Relaxed structures from a DFT study of these cases:
- a 2-atom Nb cluster on Si(111), with one CH3 on each top Si atom
- a single Nb adatom on Si(111), with one CH3 on each top Si atom
- a 3-atom Nb cluster on Si(111), with one CH3 on each top Si atom
- a 4-atom Nb cluster on Si(111), with one CH3 on each top Si atom
- a 5-atom Nb cluster on Si(111), with one CH3 on each top Si atom
- a 6-atom Nb cluster on Si(111), with one CH3 on each top Si atom

They can include metastable forms and reference structures, such as a clean host or a free molecule. Learned potentials proposed many of the starting structures, and made any amorphous part.

A slab (C9H36Nb4Si54, net moment 2 μB), relaxed in rev-vdW-DF2 with the first 27 atoms held:
103
Lattice="11.531 0 0 -5.7655 9.9861 0 0 0 29.4" pbc="T T F"
H 1.919 1.111 2
H 5.762 1.111 2
H 9.606 1.111 2
H -0.003 4.44 2
H 3.841 4.44 2
H 7.684 4.44 2
H -1.925 7.769 2
H 1.919 7.769 2
H 5.762 7.769 2
Si 1.919 1.111 3.496
Si 5.762 1.111 3.496
Si 9.606 1.111 3.496
Si -0.003 4.44 3.496
Si 3.841 4.44 3.496
Si 7.684 4.44 3.496
Si -1.925 7.769 3.496
Si 1.919 7.769 3.496
Si 5.762 7.769 3.496
Si 3.841 0.002 4.28
Si 7.684 0.002 4.28
Si 11.528 0.002 4.28
Si 1.919 3.33 4.28
Si 5.762 3.33 4.28
Si 9.606 3.33 4.28
Si -0.003 6.659 4.28
Si 3.841 6.659 4.28
Si 7.684 6.659 4.28
Si 3.843 0.006 6.638
Si 7.686 0.002 6.636
Si 11.529 0.002 6.637
Si -1.923 3.33 6.635
Si 1.922 3.326 6.639
Si 5.765 3.333 6.639
Si -3.847 6.662 6.635
Si -0.012 6.652 6.629
Si 3.838 6.66 6.636
Si -0.002 2.22 7.431
Si 3.847 2.224 7.444
Si 7.688 2.223 7.425
Si -1.932 5.547 7.433
Si 1.911 5.549 7.414
Si 5.763 5.555 7.425
Si -3.843 8.881 7.426
Si -0.002 8.869 7.41
Si 3.841 8.879 7.428
Si -0.007 2.224 9.789
Si 3.852 2.225 9.812
Si 7.694 2.223 9.781
Si -1.936 5.544 9.792
Si 1.901 5.55 9.765
Si 5.765 5.561 9.781
Si -3.841 8.878 9.783
Si -0.003 8.854 9.759
Si 3.842 8.881 9.785
Si 5.784 1.08 10.541
Si 1.92 1.113 10.57
Si 9.608 1.109 10.593
Si -0.012 4.441 10.587
Si 7.67 4.438 10.591
Si 3.83 4.466 10.553
Si -1.924 7.765 10.583
Si 1.922 7.763 10.571
Si 5.767 7.78 10.584
C 5.884 0.983 12.453
C 1.928 1.105 12.499
C 9.605 1.103 12.511
C -0.046 4.429 12.499
C 7.626 4.451 12.51
C 3.778 4.59 12.463
C 1.923 7.745 12.49
C -1.903 7.765 12.497
C 5.793 7.816 12.498
H 5.233 0.171 12.822
H 6.923 0.802 12.76
H 2.988 0.982 12.838
H 3.449 5.596 12.76
H 9.086 0.216 12.903
H 1.324 0.273 12.891
H 10.631 1.089 12.907
H 5.554 1.958 12.884
H 9.102 1.992 12.919
H 1.524 2.061 12.881
H -0.738 3.657 12.868
H 6.923 3.686 12.894
H 3.066 3.835 12.863
H 0.943 4.218 12.933
H 8.617 4.243 12.939
H 4.781 4.4 12.893
H -0.386 5.397 12.896
H 7.29 5.429 12.886
H 1.365 6.882 12.88
H -2.561 6.981 12.899
H 5.182 7.01 12.928
H -0.889 7.578 12.879
H 2.949 7.693 12.882
H 6.816 7.698 12.883
H -2.24 8.727 12.914
H 1.46 8.655 12.892
H 5.399 8.771 12.876
Nb 2.853 1.628 15.058
Nb 5.181 1.463 15.157
Nb 3.85 3.734 15.185
Nb 6.126 3.537 15.585

A slab (C9H36Nb4Si54), relaxed in PBEsol with the first 27 atoms held:
103
Lattice="11.531 0 0 -5.7655 9.9861 0 0 0 29.4" pbc="T T F"
H 1.919 1.111 2
H 5.762 1.111 2
H 9.606 1.111 2
H -0.003 4.44 2
H 3.841 4.44 2
H 7.684 4.44 2
H -1.925 7.769 2
H 1.919 7.769 2
H 5.762 7.769 2
Si 1.919 1.111 3.496
Si 5.762 1.111 3.496
Si 9.606 1.111 3.496
Si -0.003 4.44 3.496
Si 3.841 4.44 3.496
Si 7.684 4.44 3.496
Si -1.925 7.769 3.496
Si 1.919 7.769 3.496
Si 5.762 7.769 3.496
Si 3.841 0.002 4.28
Si 7.684 0.002 4.28
Si 11.528 0.002 4.28
Si 1.919 3.33 4.28
Si 5.762 3.33 4.28
Si 9.606 3.33 4.28
Si -0.003 6.659 4.28
Si 3.841 6.659 4.28
Si 7.684 6.659 4.28
Si 3.84 0 6.625
Si 7.684 0.002 6.625
Si 11.527 0.001 6.625
Si 1.919 3.33 6.627
Si 5.763 3.329 6.625
Si 9.605 3.331 6.625
Si -0.003 6.66 6.625
Si 3.842 6.659 6.625
Si 7.684 6.659 6.62
Si -0.004 2.221 7.404
Si 3.84 2.22 7.404
Si 7.685 2.22 7.406
Si 1.919 5.55 7.404
Si 5.765 5.549 7.401
Si -1.926 5.552 7.401
Si -3.848 8.876 7.402
Si -0.003 8.879 7.406
Si 3.84 8.878 7.406
Si -1.931 5.555 9.747
Si 1.919 5.556 9.749
Si 5.769 5.552 9.747
Si -3.848 8.871 9.748
Si -0.008 2.218 9.75
Si 3.846 2.218 9.75
Si 7.685 2.219 9.754
Si -0.002 8.88 9.754
Si 3.839 8.879 9.754
Si 1.918 1.106 10.517
Si 5.766 1.111 10.549
Si 9.604 1.109 10.549
Si -0.007 4.444 10.515
Si 3.846 4.442 10.515
Si 7.686 4.437 10.541
Si -1.923 7.772 10.541
Si 1.918 7.772 10.548
Si 5.759 7.768 10.542
C 1.903 1.107 12.445
C -0.001 4.449 12.444
C 3.85 4.434 12.441
C 7.7 4.437 12.448
C -1.931 7.783 12.448
C 5.753 7.754 12.448
C 5.772 1.12 12.455
C 9.609 1.097 12.455
C 1.907 7.773 12.454
H 2.52 0.276 12.832
H 10.217 0.264 12.841
H 0.86 0.995 12.8
H 2.324 2.078 12.818
H 6.186 2.064 12.842
H 0.623 3.592 12.81
H 4.47 3.592 12.805
H 8.352 3.639 12.835
H -1.031 4.335 12.828
H 2.801 4.309 12.814
H 0.431 5.403 12.807
H 4.256 5.387 12.826
H 8.066 5.399 12.839
H 6.405 6.957 12.838
H -2.947 7.614 12.839
H 4.736 7.586 12.838
H 0.882 7.657 12.841
H -1.57 8.748 12.837
H 2.31 8.718 12.85
H 6.387 0.296 12.851
H 4.754 1.01 12.866
H 8.588 0.978 12.851
H 10.025 2.031 12.868
H 6.689 4.27 12.851
H 2.513 6.948 12.864
H -1.277 6.994 12.851
H 6.112 8.714 12.852
Nb 1.839 1.891 15.08
Nb 3.175 3.986 15.11
Nb 0.695 4.096 15.078
Nb 1.883 3.314 17.144

A slab (C9H36Nb4Si54), relaxed in rev-vdW-DF2 with the first 27 atoms held:
103
Lattice="11.531 0 0 -5.7655 9.9861 0 0 0 29.4" pbc="T T F"
H 1.919 1.111 2
H 5.762 1.111 2
H 9.606 1.111 2
H -0.003 4.44 2
H 3.841 4.44 2
H 7.684 4.44 2
H -1.925 7.769 2
H 1.919 7.769 2
H 5.762 7.769 2
Si 1.919 1.111 3.496
Si 5.762 1.111 3.496
Si 9.606 1.111 3.496
Si -0.003 4.44 3.496
Si 3.841 4.44 3.496
Si 7.684 4.44 3.496
Si -1.925 7.769 3.496
Si 1.919 7.769 3.496
Si 5.762 7.769 3.496
Si 3.841 0.002 4.28
Si 7.684 0.002 4.28
Si 11.528 0.002 4.28
Si 1.919 3.33 4.28
Si 5.762 3.33 4.28
Si 9.606 3.33 4.28
Si -0.003 6.659 4.28
Si 3.841 6.659 4.28
Si 7.684 6.659 4.28
Si 3.841 0 6.636
Si 7.684 0.002 6.637
Si 11.527 0.002 6.637
Si 1.919 3.331 6.637
Si 5.763 3.33 6.637
Si 9.605 3.331 6.636
Si -0.004 6.66 6.636
Si 3.841 6.66 6.637
Si 7.684 6.659 6.632
Si -0.004 2.222 7.428
Si 3.841 2.22 7.427
Si 7.684 2.221 7.43
Si -1.927 5.551 7.426
Si 1.919 5.551 7.427
Si 5.764 5.55 7.426
Si -3.847 8.876 7.425
Si -0.003 8.878 7.43
Si 3.841 8.879 7.431
Si -0.006 2.221 9.784
Si 3.844 2.219 9.782
Si 7.684 2.22 9.788
Si -1.927 5.551 9.782
Si 1.916 5.554 9.783
Si 5.765 5.551 9.782
Si -3.847 8.875 9.781
Si -0.002 8.879 9.788
Si 3.84 8.88 9.789
Si 1.918 1.11 10.562
Si 5.763 1.111 10.587
Si 9.606 1.112 10.588
Si -0.005 4.441 10.571
Si 3.84 4.441 10.56
Si 7.685 4.439 10.581
Si -1.924 7.769 10.58
Si 1.919 7.77 10.588
Si 5.762 7.769 10.582
C 1.903 1.098 12.487
C 5.764 1.113 12.503
C 9.611 1.114 12.505
C 3.851 4.432 12.486
C 7.691 4.437 12.498
C -0.01 4.461 12.493
C -1.924 7.773 12.496
C 1.918 7.768 12.504
C 5.759 7.762 12.498
H 4.478 3.602 12.85
H 2.521 0.273 12.874
H 6.37 0.285 12.899
H 10.215 0.283 12.898
H 0.873 0.97 12.856
H 4.745 1.006 12.905
H 8.592 1.004 12.903
H 2.301 2.049 12.892
H 10.031 2.05 12.903
H 6.181 2.051 12.896
H 0.613 3.647 12.906
H 8.329 3.631 12.887
H -1.03 4.338 12.884
H 2.828 4.3 12.886
H 6.677 4.287 12.896
H 0.392 5.415 12.866
H 4.254 5.38 12.876
H 8.071 5.39 12.893
H 2.523 6.941 12.905
H -1.286 6.969 12.891
H 6.395 6.955 12.891
H -2.939 7.625 12.893
H 4.742 7.614 12.89
H 0.898 7.655 12.897
H -1.542 8.727 12.886
H 2.328 8.708 12.9
H 6.137 8.714 12.898
Nb 1.908 1.883 15.543
Nb 3.345 3.926 15.503
Nb 0.876 4.146 15.756
Nb 2.234 3.217 17.634

A slab (C9H36Nb5Si54, net moment 1 μB), relaxed in r2SCAN+rVV10 with the first 27 atoms held:
104
Lattice="11.531 0 0 -5.7655 9.9861 0 0 0 29.4" pbc="T T F"
H 1.919 1.111 2
H 5.762 1.111 2
H 9.606 1.111 2
H -0.003 4.44 2
H 3.841 4.44 2
H 7.684 4.44 2
H -1.925 7.769 2
H 1.919 7.769 2
H 5.762 7.769 2
Si 1.919 1.111 3.496
Si 5.762 1.111 3.496
Si 9.606 1.111 3.496
Si -0.003 4.44 3.496
Si 3.841 4.44 3.496
Si 7.684 4.44 3.496
Si -1.925 7.769 3.496
Si 1.919 7.769 3.496
Si 5.762 7.769 3.496
Si 3.841 0.002 4.28
Si 7.684 0.002 4.28
Si 11.528 0.002 4.28
Si 1.919 3.33 4.28
Si 5.762 3.33 4.28
Si 9.606 3.33 4.28
Si -0.003 6.659 4.28
Si 3.841 6.659 4.28
Si 7.684 6.659 4.28
Si 3.839 0.002 6.636
Si 11.525 0.004 6.636
Si 1.919 3.334 6.632
Si 5.766 3.33 6.627
Si 9.598 3.331 6.625
Si -3.851 6.669 6.636
Si -0.006 6.658 6.633
Si 3.837 6.659 6.633
Si 1.916 9.985 6.633
Si -0.014 2.23 7.41
Si 3.843 2.226 7.416
Si 7.681 2.218 7.425
Si -1.934 5.549 7.415
Si 5.759 5.548 7.416
Si 1.913 5.552 7.431
Si -3.852 8.889 7.447
Si -0.007 8.877 7.429
Si 3.836 8.879 7.428
Si -0.024 2.242 9.756
Si 3.854 2.236 9.765
Si 7.682 2.217 9.778
Si -1.937 5.544 9.764
Si 5.762 5.54 9.765
Si 1.914 5.557 9.785
Si -3.853 8.897 9.814
Si -0.001 8.88 9.783
Si 3.832 8.88 9.783
Si 1.908 1.166 10.538
Si 5.76 1.112 10.58
Si 9.604 1.115 10.579
Si 7.676 4.435 10.58
Si -0.016 4.454 10.579
Si 3.835 4.45 10.581
Si -1.927 7.759 10.556
Si 1.914 7.773 10.596
Si 5.749 7.753 10.558
C 1.899 1.375 12.43
C 5.775 1.081 12.485
C 9.624 1.123 12.484
C 3.831 4.45 12.49
C 7.644 4.401 12.485
C -0.06 4.472 12.486
C -1.94 7.656 12.46
C 5.731 7.69 12.469
C 1.922 7.774 12.502
H 2.244 2.386 12.658
H 6.424 0.282 12.85
H 0.885 1.216 12.821
H -1.261 6.875 12.811
H 6.346 6.855 12.818
H -2.961 7.417 12.787
H 4.712 7.579 12.845
H 10.285 0.337 12.877
H 2.599 0.638 12.875
H 4.769 0.895 12.888
H 8.627 0.954 12.895
H 6.131 2.025 12.903
H 9.988 2.078 12.869
H 0.484 3.629 12.912
H 4.342 3.572 12.894
H 8.239 3.572 12.87
H 6.623 4.272 12.85
H -1.087 4.418 12.852
H 2.811 4.453 12.88
H 4.331 5.336 12.883
H 8.037 5.321 12.921
H 0.388 5.388 12.875
H 2.458 6.907 12.893
H 0.909 7.752 12.912
H -1.629 8.625 12.899
H 6.14 8.65 12.851
H 2.413 8.666 12.896
Nb 1.944 0.791 15.065
Nb 6.481 8.342 15.112
Nb -2.532 8.373 15.074
Nb 4.3 0.248 15.524
Nb 11.152 0.168 15.634

A slab (C9H36Nb5Si54, net moment 1 μB), relaxed in r2SCAN+rVV10 with the first 27 atoms held:
104
Lattice="11.531 0 0 -5.7655 9.9861 0 0 0 29.4" pbc="T T F"
H 1.919 1.111 2
H 5.762 1.111 2
H 9.606 1.111 2
H -0.003 4.44 2
H 3.841 4.44 2
H 7.684 4.44 2
H -1.925 7.769 2
H 1.919 7.769 2
H 5.762 7.769 2
Si 1.919 1.111 3.496
Si 5.762 1.111 3.496
Si 9.606 1.111 3.496
Si -0.003 4.44 3.496
Si 3.841 4.44 3.496
Si 7.684 4.44 3.496
Si -1.925 7.769 3.496
Si 1.919 7.769 3.496
Si 5.762 7.769 3.496
Si 3.841 0.002 4.28
Si 7.684 0.002 4.28
Si 11.528 0.002 4.28
Si 1.919 3.33 4.28
Si 5.762 3.33 4.28
Si 9.606 3.33 4.28
Si -0.003 6.659 4.28
Si 3.841 6.659 4.28
Si 7.684 6.659 4.28
Si 3.842 0.001 6.629
Si 7.681 0.004 6.629
Si -1.923 3.329 6.631
Si 1.925 3.329 6.626
Si 5.764 3.331 6.628
Si -3.844 6.659 6.629
Si -0.006 6.659 6.629
Si 3.833 6.664 6.617
Si 5.765 9.983 6.626
Si 0.003 2.216 7.401
Si 3.846 2.219 7.415
Si 7.686 2.222 7.422
Si -1.924 5.546 7.422
Si 1.918 5.549 7.405
Si 5.752 5.558 7.389
Si -3.844 8.877 7.416
Si -0.002 8.877 7.417
Si 3.837 8.878 7.407
Si 0.012 2.209 9.744
Si 5.739 5.565 9.727
Si 3.848 2.218 9.764
Si 7.684 2.22 9.776
Si -1.918 5.551 9.777
Si 1.926 5.554 9.751
Si -3.84 8.873 9.767
Si 0.001 8.877 9.767
Si 3.837 8.869 9.753
Si 9.62 1.103 10.524
Si 0.016 4.425 10.526
Si 3.84 4.438 10.549
Si 7.653 4.463 10.504
Si 1.93 1.106 10.56
Si 5.764 1.106 10.567
Si -1.917 7.771 10.567
Si 1.918 7.765 10.563
Si 5.762 7.773 10.552
C 9.689 1.068 12.432
C 0.069 4.372 12.439
C 7.49 4.553 12.402
C 1.959 1.112 12.468
C 5.78 1.094 12.476
C 3.834 4.445 12.457
C 1.907 7.74 12.466
C -1.92 7.757 12.478
C 5.745 7.799 12.459
H 6.435 4.448 12.669
H 2.531 0.264 12.848
H 10.384 0.297 12.774
H 10.038 2.054 12.785
H 0.653 3.509 12.771
H 8.075 3.717 12.844
H -0.976 4.281 12.805
H 2.818 4.336 12.841
H 0.499 5.292 12.844
H 7.89 5.512 12.751
H 4.727 7.723 12.846
H 6.179 8.727 12.835
H 6.373 0.256 12.851
H 8.694 0.868 12.853
H 4.772 1.005 12.886
H 0.954 1.051 12.891
H 2.424 2.022 12.85
H 6.227 2.015 12.876
H 4.428 3.623 12.864
H 4.236 5.381 12.851
H -1.382 6.879 12.862
H 2.539 6.938 12.852
H 6.325 6.977 12.881
H 0.899 7.578 12.853
H -2.94 7.713 12.868
H -1.443 8.65 12.888
H 2.272 8.679 12.888
Nb 7.944 4.269 15.026
Nb 9.397 1.962 15.096
Nb -0.863 4.142 15.111
Nb 7.253 1.957 15.529
Nb -1.921 6.005 15.545

A slab (C9H36Nb5Si54, net moment 1.1 μB), relaxed in r2SCAN+rVV10 with the first 27 atoms held:
104
Lattice="11.531 0 0 -5.7655 9.9861 0 0 0 29.4" pbc="T T F"
H 1.919 1.111 2
H 5.762 1.111 2
H 9.606 1.111 2
H -0.003 4.44 2
H 3.841 4.44 2
H 7.684 4.44 2
H -1.925 7.769 2
H 1.919 7.769 2
H 5.762 7.769 2
Si 1.919 1.111 3.496
Si 5.762 1.111 3.496
Si 9.606 1.111 3.496
Si -0.003 4.44 3.496
Si 3.841 4.44 3.496
Si 7.684 4.44 3.496
Si -1.925 7.769 3.496
Si 1.919 7.769 3.496
Si 5.762 7.769 3.496
Si 3.841 0.002 4.28
Si 7.684 0.002 4.28
Si 11.528 0.002 4.28
Si 1.919 3.33 4.28
Si 5.762 3.33 4.28
Si 9.606 3.33 4.28
Si -0.003 6.659 4.28
Si 3.841 6.659 4.28
Si 7.684 6.659 4.28
Si 3.835 0 6.627
Si 7.68 0.003 6.632
Si 11.524 0.002 6.63
Si 1.931 3.33 6.617
Si 5.761 3.333 6.628
Si 9.605 3.333 6.628
Si -0.003 6.655 6.628
Si 3.843 6.665 6.631
Si 7.683 6.66 6.63
Si 0.008 2.23 7.385
Si 3.845 2.217 7.414
Si 7.679 2.224 7.41
Si 1.924 5.545 7.398
Si -1.926 5.551 7.415
Si 5.761 5.552 7.416
Si -3.853 8.879 7.414
Si -0.009 8.876 7.404
Si 3.835 8.884 7.425
Si 0.027 2.241 9.722
Si 1.927 5.532 9.742
Si 3.845 2.217 9.766
Si 7.673 2.235 9.761
Si -1.929 5.548 9.766
Si 5.759 5.546 9.768
Si -3.852 8.879 9.766
Si -0.018 8.871 9.75
Si 3.835 8.886 9.784
Si 5.763 1.097 10.548
Si 9.632 1.156 10.483
Si 0 4.448 10.549
Si 1.901 7.748 10.509
Si 1.919 1.112 10.554
Si 3.844 4.433 10.563
Si 7.681 4.447 10.571
Si -1.936 7.766 10.561
Si 5.757 7.766 10.551
C 9.713 1.321 12.382
C 1.806 7.65 12.411
C 5.761 1.044 12.466
C 1.91 1.131 12.46
C 3.872 4.4 12.466
C 7.686 4.447 12.479
C 0.026 4.468 12.457
C -1.98 7.777 12.467
C 5.731 7.791 12.471
H 10.75 1.163 12.707
H 9.354 2.31 12.671
H 1.08 6.894 12.713
H 5.165 0.195 12.814
H 9.039 0.537 12.802
H 6.803 0.931 12.82
H 1.531 2.083 12.839
H 4.883 4.214 12.833
H 1.048 4.427 12.839
H -0.44 5.377 12.841
H -2.591 6.954 12.843
H 2.805 7.386 12.808
H 1.494 8.629 12.811
H -2.411 8.707 12.843
H 5.3 8.763 12.792
H 1.289 0.333 12.876
H 2.919 1 12.857
H 5.36 1.964 12.893
H -0.522 3.624 12.878
H 3.23 3.608 12.856
H 7.184 3.566 12.889
H 8.706 4.45 12.872
H 3.537 5.341 12.907
H 7.18 5.33 12.873
H 5.1 6.976 12.852
H -0.984 7.675 12.901
H 6.733 7.695 12.891
Nb 9.56 0.699 14.914
Nb 2.487 8.269 14.969
Nb 4.671 8.411 14.995
Nb 6.863 0.408 15.177
Nb 7.786 2.174 16.03

A slab (C9H36Nb5Si54, net moment 1.1 μB), relaxed in r2SCAN+rVV10 with the first 27 atoms held:
104
Lattice="11.531 0 0 -5.7655 9.9861 0 0 0 29.4" pbc="T T F"
H 1.919 1.111 2
H 5.762 1.111 2
H 9.606 1.111 2
H -0.003 4.44 2
H 3.841 4.44 2
H 7.684 4.44 2
H -1.925 7.769 2
H 1.919 7.769 2
H 5.762 7.769 2
Si 1.919 1.111 3.496
Si 5.762 1.111 3.496
Si 9.606 1.111 3.496
Si -0.003 4.44 3.496
Si 3.841 4.44 3.496
Si 7.684 4.44 3.496
Si -1.925 7.769 3.496
Si 1.919 7.769 3.496
Si 5.762 7.769 3.496
Si 3.841 0.002 4.28
Si 7.684 0.002 4.28
Si 11.528 0.002 4.28
Si 1.919 3.33 4.28
Si 5.762 3.33 4.28
Si 9.606 3.33 4.28
Si -0.003 6.659 4.28
Si 3.841 6.659 4.28
Si 7.684 6.659 4.28
Si 3.839 0.001 6.629
Si 7.685 0 6.628
Si 11.527 0.002 6.628
Si -1.924 3.332 6.625
Si 1.918 3.331 6.629
Si 5.763 3.33 6.629
Si -0.006 6.657 6.624
Si 3.842 6.66 6.628
Si 7.686 6.657 6.625
Si -0.005 2.223 7.406
Si 3.84 2.221 7.412
Si 7.688 2.22 7.403
Si -1.925 5.549 7.409
Si 5.765 5.55 7.406
Si 1.917 5.552 7.403
Si -3.849 8.875 7.405
Si -0.004 8.875 7.402
Si 3.841 8.878 7.411
Si 7.701 2.23 9.75
Si -0.005 8.865 9.749
Si -0.012 2.227 9.755
Si 3.838 2.22 9.767
Si -1.924 5.548 9.757
Si 1.908 5.556 9.751
Si 5.777 5.554 9.754
Si -3.848 8.862 9.753
Si 3.843 8.879 9.761
Si 1.903 1.098 10.515
Si 5.78 1.106 10.5
Si 3.842 4.457 10.511
Si 1.921 7.773 10.549
Si 9.608 1.109 10.557
Si -0.004 4.442 10.556
Si 7.69 4.44 10.556
Si -1.926 7.764 10.554
Si 5.76 7.767 10.557
C 1.874 1.101 12.435
C 5.786 1.065 12.419
C 3.821 4.495 12.43
C 9.62 1.114 12.464
C 7.701 4.419 12.457
C -0.007 4.468 12.459
C -1.951 7.75 12.457
C 1.906 7.788 12.458
C 5.756 7.753 12.464
H 4.736 0.902 12.74
H 6.414 0.238 12.769
H 2.516 0.292 12.822
H 0.857 0.972 12.816
H 6.164 2.019 12.824
H 2.267 2.082 12.772
H 8.339 3.617 12.834
H 4.459 3.672 12.814
H 2.781 4.35 12.76
H 0.369 5.423 12.833
H 4.207 5.449 12.802
H -2.964 7.587 12.831
H 0.889 7.694 12.845
H 2.334 8.716 12.844
H 10.19 0.269 12.854
H 8.609 1.047 12.872
H 10.068 2.03 12.854
H 0.619 3.681 12.889
H -1.016 4.336 12.854
H 6.705 4.261 12.881
H 8.081 5.359 12.861
H 6.321 6.905 12.856
H -1.321 6.953 12.856
H 2.494 6.964 12.865
H 4.738 7.683 12.853
H -1.602 8.694 12.884
H 6.201 8.663 12.87
Nb 5.162 1.293 14.956
Nb 2.667 1.529 14.982
Nb 3.66 3.752 14.968
Nb 5.8 3.401 16.145
Nb 3.972 2.131 17.126

A slab (C9H36Nb5Si54, net moment 1 μB), relaxed in r2SCAN+rVV10 with the first 27 atoms held:
104
Lattice="11.531 0 0 -5.7655 9.9861 0 0 0 29.4" pbc="T T F"
H 1.919 1.111 2
H 5.762 1.111 2
H 9.606 1.111 2
H -0.003 4.44 2
H 3.841 4.44 2
H 7.684 4.44 2
H -1.925 7.769 2
H 1.919 7.769 2
H 5.762 7.769 2
Si 1.919 1.111 3.496
Si 5.762 1.111 3.496
Si 9.606 1.111 3.496
Si -0.003 4.44 3.496
Si 3.841 4.44 3.496
Si 7.684 4.44 3.496
Si -1.925 7.769 3.496
Si 1.919 7.769 3.496
Si 5.762 7.769 3.496
Si 3.841 0.002 4.28
Si 7.684 0.002 4.28
Si 11.528 0.002 4.28
Si 1.919 3.33 4.28
Si 5.762 3.33 4.28
Si 9.606 3.33 4.28
Si -0.003 6.659 4.28
Si 3.841 6.659 4.28
Si 7.684 6.659 4.28
Si -0.001 0.001 6.628
Si 3.844 -0.001 6.628
Si 7.687 0.004 6.625
Si 1.92 3.332 6.627
Si 5.761 3.331 6.624
Si 9.606 3.328 6.625
Si -0.002 6.658 6.627
Si 3.84 6.66 6.627
Si 7.686 6.656 6.628
Si -0.002 2.221 7.408
Si 3.841 2.219 7.409
Si 7.681 2.224 7.408
Si -1.923 5.545 7.409
Si 1.92 5.55 7.414
Si 5.761 5.548 7.41
Si -3.844 8.876 7.411
Si 0.004 8.878 7.408
Si 3.842 8.879 7.41
Si -0.011 2.225 9.755
Si 3.853 2.222 9.759
Si 7.681 2.224 9.754
Si -1.922 5.543 9.755
Si 5.764 5.539 9.759
Si 1.919 5.551 9.764
Si -3.834 8.867 9.762
Si 0.006 8.877 9.753
Si 3.836 8.884 9.758
Si 1.921 1.113 10.514
Si 9.598 1.117 10.541
Si -1.905 7.758 10.542
Si 5.759 7.763 10.524
Si 5.768 1.105 10.556
Si 0 4.44 10.558
Si 3.838 4.439 10.553
Si 7.689 4.441 10.558
Si 1.923 7.768 10.56
C 1.915 1.095 12.441
C 9.571 1.154 12.439
C -1.864 7.745 12.439
C 5.758 7.754 12.443
C 5.767 1.099 12.46
C -0.001 4.437 12.465
C 3.831 4.418 12.461
C 7.674 4.457 12.463
C 1.944 7.771 12.466
H 2.504 0.228 12.787
H 6.398 0.298 12.849
H 0.866 1.014 12.779
H 8.556 1.029 12.822
H 2.354 2.021 12.832
H 9.95 2.106 12.818
H 4.437 3.596 12.847
H 2.816 4.303 12.846
H 6.659 4.334 12.847
H -1.253 6.92 12.81
H 2.52 6.926 12.85
H 6.411 6.954 12.809
H 4.736 7.617 12.815
H -1.443 8.671 12.838
H 6.144 8.735 12.797
H 10.184 0.37 12.895
H 4.762 0.945 12.86
H 6.146 2.043 12.857
H 0.565 3.592 12.863
H 8.282 3.648 12.87
H -1.016 4.366 12.86
H 4.234 5.347 12.868
H 0.446 5.353 12.857
H 8.067 5.397 12.856
H -2.857 7.639 12.886
H 0.935 7.696 12.874
H 2.396 8.686 12.858
Nb 1.589 0.531 15.003
Nb 6.09 8.333 15.064
Nb 10.783 0.356 16.104
Nb -3.159 8.406 16.105
Nb -4.733 9.545 17.509

A slab (C9H36Nb5Si54, net moment 1 μB), relaxed in r2SCAN+rVV10 with the first 27 atoms held:
104
Lattice="11.531 0 0 -5.7655 9.9861 0 0 0 29.4" pbc="T T F"
H 1.919 1.111 2
H 5.762 1.111 2
H 9.606 1.111 2
H -0.003 4.44 2
H 3.841 4.44 2
H 7.684 4.44 2
H -1.925 7.769 2
H 1.919 7.769 2
H 5.762 7.769 2
Si 1.919 1.111 3.496
Si 5.762 1.111 3.496
Si 9.606 1.111 3.496
Si -0.003 4.44 3.496
Si 3.841 4.44 3.496
Si 7.684 4.44 3.496
Si -1.925 7.769 3.496
Si 1.919 7.769 3.496
Si 5.762 7.769 3.496
Si 3.841 0.002 4.28
Si 7.684 0.002 4.28
Si 11.528 0.002 4.28
Si 1.919 3.33 4.28
Si 5.762 3.33 4.28
Si 9.606 3.33 4.28
Si -0.003 6.659 4.28
Si 3.841 6.659 4.28
Si 7.684 6.659 4.28
Si 3.847 0.011 6.633
Si 7.688 0.006 6.627
Si 11.527 0.003 6.624
Si 1.931 3.319 6.634
Si 5.747 3.331 6.638
Si 9.597 3.337 6.622
Si -0.001 6.65 6.615
Si 3.838 6.661 6.629
Si 7.678 6.66 6.624
Si -0.011 2.227 7.39
Si 7.676 2.228 7.409
Si 1.917 5.541 7.4
Si -1.927 5.557 7.401
Si 5.758 5.553 7.42
Si -3.843 8.88 7.396
Si 0.004 8.865 7.385
Si 3.843 8.881 7.414
Si 3.843 2.216 7.48
Si -0.013 2.231 9.729
Si 1.932 5.547 9.741
Si -1.919 5.56 9.746
Si -3.844 8.874 9.737
Si 0.012 8.851 9.721
Si 7.695 2.232 9.757
Si 5.763 5.559 9.769
Si 3.85 8.883 9.763
Si 3.85 2.243 9.872
Si 1.888 1.104 10.517
Si 5.795 1.069 10.519
Si 9.608 1.12 10.548
Si 0.002 4.447 10.529
Si 7.691 4.46 10.54
Si -1.917 7.782 10.537
Si 1.937 7.756 10.543
Si 3.849 4.478 10.613
Si 5.774 7.782 10.559
C 5.927 0.789 12.415
C 1.654 1.076 12.414
C -0.075 4.453 12.44
C 7.723 4.571 12.443
C 2.041 7.654 12.441
C -1.898 7.846 12.443
C 9.528 1.179 12.451
C 3.8 4.642 12.497
C 5.812 7.882 12.466
H 0.513 9.766 12.624
H 1.01 1.914 12.732
H 2.985 7.179 12.709
H 1.124 0.188 12.752
H 8.813 0.444 12.825
H 9.192 2.16 12.792
H -0.668 3.621 12.824
H 8.741 4.543 12.835
H 2.783 4.969 12.794
H -0.522 5.377 12.813
H 4.419 5.482 12.827
H 7.258 5.499 12.783
H -0.897 7.653 12.832
H 6.837 7.923 12.84
H -2.204 8.833 12.8
H 5.287 8.775 12.81
H 4.921 0.816 12.915
H 10.488 0.971 12.923
H 2.65 1.05 12.936
H 6.647 1.443 12.945
H 0.918 4.402 12.907
H 1.24 7.043 12.863
H 5.326 7.029 12.939
H -2.575 7.109 12.878
H 2.023 8.626 12.932
H 7.195 3.745 12.952
Nb 4.969 2.929 13.365
Nb 2.648 2.935 13.912
H 2.782 4.247 15.397
Nb 4.516 1.395 15.536
Nb 4.729 3.736 15.859
Nb 2.556 2.554 16.408
